Computed values

Formula	Space group	Case	Theory	Work function [eV]
Pd₅AuAl₆	P2/m	(001) surface, 13.0 Å film	PBEsol	4.81
AuCu3Sn2Bi2	P3m1	(11-20) surface, 4.3 Å film	EV93	3.71
Ba3LaO4	Pmn21	(010) surface, 7.6 Å film	LDA	2.66
YAu₂Al₂	I4/mmm	(100) surface, 6.1 Å film	r2SCAN	4.04